Calculations on a 5-atom Ni cluster on the bare α-Al₂O₃(0001) surface (unreacted adsorbed state) with r2SCAN+rVV10 (remark: this method missed its lab check; the flat form isn't level) yield an energy of the heaped or upright form less the flat-lying form of 0.94 eV.
With B2GP-PLYP-D3(BJ)//ωB97X-D3(BJ), we obtain for dissociative electron attachment to gas-phase SiCl₂ yielding SiCl⁻ + Cl (remark: not checked against measurements) a thermochemical threshold energy at 0 K of 3.22 eV.
With DD-PBE0, we obtain for oxygen vacancy in amorphous indium–gallium–zinc oxide (In:Ga:Zn atomic ratio 5:1:6) (remark: a learned potential made the glass; not checked against measurements) a standard deviation over sites of the lowest single-hop barrier (charge +2, the vacancy moves) of 0.24 eV.
Calculations on arsenic replacing phosphorus at the intrinsic stacking fault on the (111) plane in cubic Al1 P1 in F-43m, #216 (net charge 0 e) with PBEsol on rescaled r2SCAN geometries (VASP) (remark: not checked against measurements) yield a segregation energy (on the site nearest the fault plane, negative if bound) of -0.004 eV.
With r²SCAN, we obtain for an In atom (bonded to 6 O; 2.97 Å from the defect) at interstitial H (charge -1; as a hydroxyl; nearest metals Zn at 2.5 Å, Ga at 2.6 Å, Ga at 2.6 Å, Zn at 2.7 Å and In at 3.0 Å) in amorphous InGaZnO₄ (remark: not checked against measurements; a learned potential made the glass; it may ionize in a larger cell; metals trap two of the electrons, and in HSE06 such forms are almost never as stable as charge +1; includes a lasting rearrangement of the glass; without the cell's charged background, about 0.2 eV higher per unit of positive charge; with the core hole its sign may differ) an initial-state In 1s binding-energy shift (relative to its element's mean in the defect-free film) of -0.06 eV and an initial-state In 1s binding-energy shift (relative to the same atom without the defect) of 0.24 eV.
With PBEsol ΔSCF on r2SCAN geometries, we obtain for the mean line of the regular O atoms 3 to 5.5 Å from the metal in the amorphous Al2O3 in a stack of amorphous Al₂O₃ capacitor with TiN(001) electrodes and 5.2 excess O atoms per nm² (remark: one small model of the interface; the stack has a lower, rebuilt form; the oxide's binding energies are probably too high) a core-level O 1s binding energy (from the Fermi level, calibrated to one measured line) of 530.82 eV.
With r2SCAN on HSE06 geometries, we obtain for C on O's site in monoclinic HfO2 in P21/c (charge +1, spin 1/2, on the O site with 3 Hf at a mean 2.08 Å, about C1 symmetry, nucleus: Hf with 6 O at 2.07 to 2.25 Å and 1 C at 2.20 Å, 2.2 Å from the atom with the most spin) a net spin on the atom (in its Voronoi cell) of 0.015 electrons.
With r2SCAN-D4//ωB97X-D3(BJ), we obtain for gaseous NH2 (name: amino radical) an adiabatic ionization energy of 11.08 eV.
Calculations on Auᵢ in bixbyite In₂O₃ in Ia-3, #206 with r2SCAN with HSE06 band edges (remark: a lower state may be missing; spin-orbit coupling matters here, and is left out; less sure for a partly filled d or f shell; the host's gap may be too narrow) yield a transition level above valence band (+2/+1) of 0.98 eV and a transition level below conduction band (+2/+1) of 1.63 eV.
With PBE0-D3(BJ) on r2SCAN+rVV10 geometries, we obtain for one NH3 molecule in a-SiBCN (8 at.% H, Si₂₈B₂₄N₅₄C₈H₁₀ supercell) (lowest-energy site in one cell, centered 1.83 Å from the nearest atom of the pristine glass, shortest contact N–Si 1.88 Å) (remark: not checked against measurements; the glass is a bond-switching model; bonds of the glass change; for the intact gas, which may also react with the glass; counted from a lower form of the glass) a solution energy (from the free gas, negative if bound) of -2.58 eV.
With r2SCAN-D4//rev-vdW-DF2, we obtain for solid Ni(C4H11NO)(acac)2 (C4H11NO has SMILES CN(C)CCO) (molecular crystal, space group P-1, 2 formula units per primitive cell) (remark: the same calculation in rev-vdW-DF2 missed its lab check on differences between like compounds) a static sublimation energy (no vibrations) of 145.9 kJ/mol, a sublimation enthalpy at 298 K of 140.9 kJ/mol and a D4 dispersion part of the static sublimation energy of 74.0 kJ/mol.
Calculations on layered hexagonal (held flat) GaN with Y on 8.33% of the cation sites (clamped to the wurtzite phase's (0001) plane at -2% biaxial strain, one quasi-random Ga44Y4N48 cell) with r²SCAN (remark: not checked against measurements) yield an energy relative to the wurtzite film of 572.0 meV per formula unit.
Calculations on an O atom (bonded to 5 Zn; to 4 Zn without the defect; 2.84 Å from the defect) at interstitial H (charge -1; as H on metal; nearest metals Zn at 1.7 Å, Zn at 1.7 Å, Zn at 2.6 Å, Zn at 2.6 Å and Zn at 2.7 Å) in amorphous indium zinc oxide with an atomic In:Zn ratio of 1:3 with r²SCAN (remark: such values missed their lab check; a learned potential made the glass; usually not the lowest form at this charge; the sign means little, as η is near 1) yield a quadrupole coupling C_Q of ¹⁷O of 1.88 MHz and a field-gradient asymmetry η of 0.90.
Calculations on Zn_Ir in Ir with PBEsol (remark: this method missed its lab check) yield an isotropic principal value of the elastic dipole (positive if it expands the crystal) of -1.4 eV.
Calculations on an O atom (in C5H8O2; bonded to C, and to Si of the surface; accepting an H bond from O) of reacted acetylacetone (enol) (inserted into a surface Ge-Si bond) on Si₀.₅Ge₀.₅(100) slab with one Si-bound OH and one Ge-bound H per dimer, alternating between the two sides of the row (surface concentration Γ = 0.82 nm⁻²) with r2SCAN ΔSCF on r2SCAN+rVV10 geometries (remark: one random arrangement of the alloy; other products may be lower) yield a core-level O 1s binding energy (from the vacuum level of the adsorbate-free surface, calibrated to one measured line) of 536.28 eV.
With r²SCAN, we obtain for an O atom (bonded to 1 In and 3 Zn; 3.06 Å from the defect) at an O vacancy (charge +2; the missing O was bonded to 2 In and 2 Zn; nearest metals Zn at 1.8 Å, In at 2.3 Å, Zn at 2.9 Å, In at 2.9 Å and Zn at 3.2 Å) in In-Ga-Zn oxide (amorphous, 2:1:2 metal atomic ratio) (remark: not checked against measurements; a learned potential made the glass; without the cell's charged background, about 0.2 eV higher per unit of positive charge; with the core hole its sign may differ) an initial-state O 1s binding-energy shift (relative to its element's mean in the defect-free film) of 0.17 eV and an initial-state O 1s binding-energy shift (relative to the same atom without the defect) of 0.30 eV.
Calculations on Clᵢ in cubic Mo in Im-3m, #229 (at 1 bar Cl₂, assuming no compound formation) with RPBE on rescaled r2SCAN geometries (remark: not checked against measurements) yield a log10 of the solubility in Cl atoms per host atom (100 °C) of -89.7, a log10 of the solubility in Cl atoms per host atom (400 °C) of -51.6 and a log10 of the solubility in Cl atoms per host atom (800 °C) of -33.9.
Calculations on an In atom (bonded to 6 O at 2.15 to 2.28 Å) in amorphous indium zinc oxide with an atomic In:Zn ratio of 1:1 (pristine, quenched model 1) with LAK on r2SCAN geometries (remark: such values missed their lab check, which had only other elements; a learned potential made the glass) yield a quadrupole coupling C_Q of ¹¹⁵In of 92 MHz.
Calculations on an N atom (in C5H9N2, which has no bond to the surface; bonded to 3 C; one of 2 alike) of reacted 1,3-dimethylimidazol-2-ylidene (turned into C5H9N2 (with H from the slab, with no bond to the surface)) on (0001) surface of 4H-SiC with every top-layer Si atom terminated by a single OH (surface concentration Γ = 1.02 nm⁻²) with PBEsol ΔSCF on r2SCAN+rVV10 geometries (remark: not checked against measurements; an idealized termination; other products may be lower; less sure, as electrons probably drifted into a level that the hole pulls down) yield a core-level N 1s binding-energy shift (relative to N bonded to 3 C in gaseous IMe) of 1.61 eV.
Calculations on aqueous-phase Si–N bond rupture by the OH⁻ ion at a corner SiF-NH linkage (silicon nitride modelled as a Si₄(NH)₆ cage with H on its other corners) (3 additional explicit H₂O, etchant at 1 mol L⁻¹, associative reaction path) with PBE0-D3(BJ)/SMD//B3LYP-D4 (remark: this method missed its lab check) yield a Gibbs energy of the reactant complex relative to the separated reactants (25 °C) of 27.9 kJ/mol, a Gibbs energy of the first transition state relative to the separated reactants (Si-O forms, 25 °C) of 54.5 kJ/mol, a Gibbs energy of the first intermediate relative to the separated reactants (adduct, 25 °C) of -9.1 kJ/mol, a Gibbs energy of the second transition state relative to the separated reactants (H transfer, 25 °C) of 1.9 kJ/mol, a Gibbs energy of the second intermediate relative to the separated reactants (adduct, 25 °C) of -4.9 kJ/mol and a Gibbs energy of the third transition state relative to the separated reactants (Si-N breaks, 25 °C) of -1.1 kJ/mol.
Calculations on antimony-doped wurtzite GaN (16.7% of cation sites) (zero stress, one Ga₄₀Sb₈N₄₈ special quasirandom structure (SQS), single-domain) with HSE06 (remark: not checked against measurements) yield a piezoelectric constant e33 of 0.23 C/m², a piezoelectric constant e31 of -0.05 C/m², a piezoelectric constant e15 of -0.24 C/m² and a piezoelectric constant e31,f of a clamped film of -0.12 C/m².
With LAK on r2SCAN geometries, we obtain for a Ga atom (bonded to 4 O; 3.80 Å from the defect) at interstitial H (charge -1; as H on metal; nearest metals Ga at 1.7 Å, Ga at 1.8 Å, Ga at 2.6 Å, Ga at 3.2 Å and Ga at 3.4 Å) in amorphous Ga2O3 (remark: such values missed their lab check; a learned potential made the glass; usually not the lowest form at this charge) a quadrupole coupling C_Q of ⁷¹Ga of -20.1 MHz.
Calculations on gaseous MoI2⁺ (quartet, cation of: molybdenum diiodide) with ωB97X-D3(BJ) yield a zero-point energy of 0.039 eV.
Calculations on one Ca atom on free-standing pristine monolayer InSe with HSE06+rVV10 on r2SCAN+rVV10 geometries (remark: the same calculation in r2SCAN+rVV10 missed its lab check) yield a binding energy (at its deepest site, against the free atom, positive if bound) of 2.64 eV.
With r2SCAN+rVV10, we obtain for lanthanum-doped wurtzite Al₀.₆₇Sc₀.₃₃N (12.5% of cation sites) (zero stress, single Al₂₆Sc₁₆La₆N₄₈ SQS, lowest-energy unconstrained switching path found, 48 f.u. reversed) a volume per cation site (at the transition state) of 25.74 Å³, a c/a ratio (at the transition state) of 1.538 and a calculated band gap (at the transition state) of 2.67 eV.
With r2SCAN+rVV10, we obtain for one Mn atom on free-standing monolayer h-BN with a 21.8° tilt boundary of pentagons and heptagons, with B-B bonds (where it lands from above) a Bader charge of Mn of 0.51 e, a Hirshfeld moment of Mn of 5.29 μB, a net spin moment of 5 μB, a shortest Mn-N distance of 2.41 Å and a shortest Mn-B distance of 2.42 Å.
Calculations on atomic O adsorbed on Rh(111) precovered with 10.2 O per nm² (1.57 nm² cell) with RPBE//rev-vdW-DF2 (remark: the same calculation in rev-vdW-DF2 missed its lab check on clean surfaces; the clean surface's cell may differ in width) yield a change in adsorption energy from the clean surface (positive if weaker) of 1.06 eV.
Calculations on the first transition state for Si-O bond cleavage by F⁻ in the SiO₂ cluster model Si(OSiH₃)₂(OH)-OH in water (3 further explicit waters, etchant at 1 mol/L, associative path; at this point: Si-F forms) with ωB97M-V/SMD//B3LYP-D4 yield a Si-O Wiberg bond order (bond to the leaving group) of 0.74, an intrinsic atomic orbital charge on the central Si of 1.89 e, an intrinsic atomic orbital charge on the leaving O of -0.92 e and a Si-F Wiberg bond order (forming bond) of 0.24.
With r2SCAN+rVV10, we obtain for the band of the scissor of GeH2 bonded to two Si (one mode per cell) at the reacting site before the step Cl* + H* → HCl(g) (with one atom from each of two neighbouring top atoms that aren't dimerised (GeH-Cl and GeH-H); each site atom also has an outer H) on otherwise H-covered Si(001)-2×1 (2.4 nm² cell) (remark: not checked against measurements; this method's intensities are noisy on Si and Ge, and weak ones by twofold or more) an infrared intensity (per cell, field normal to the surface) of 13 km/mol.
Calculations on hexagonal N1 Ta1 in P-6m2, #187 (WC-type structure, in hydrostatic tension) with r²SCAN (remark: past the first instability in r2SCAN) yield a hydrostatic tensile stress (at 12% mean linear strain) of 58.1 GPa, a hydrostatic tensile stress (at 14% mean linear strain) of 59.5 GPa, a hydrostatic tensile stress (at 16% mean linear strain) of 59.8 GPa, a hydrostatic tensile stress (at 18% mean linear strain) of 59.2 GPa and a hydrostatic tensile stress (at 20% mean linear strain) of 57.9 GPa.
With B3LYP-D4/C-PCM, we obtain for the first transition state in the aqueous cleavage of the Si-Ge bond of Si(OSiH3)(GeH3)2-GeH3 (a cluster model of SiGe under its native oxide) by OH⁻ (3 further explicit waters, etchant at 1 mol/L, associative path; at this point: Si-O forms and H transfer) a Si-Ge distance (bond to the leaving group) of 2.385 Å, a magnitude of the imaginary frequency of 770 cm-1, a Si-O distance (forming bond) of 2.714 Å and an angle between the forming bond and the bond to the leaving group of 74 degrees.
Calculations on the gas-phase reaction Hf(NH2)(NMe2)3 → Hf(NH2)(NMe2)2 + NMe2 with CCSD(T)//PBE0-D3(BJ) (remark: not checked against measurements) yield a bond dissociation enthalpy at 298 K of 392.7 kJ/mol.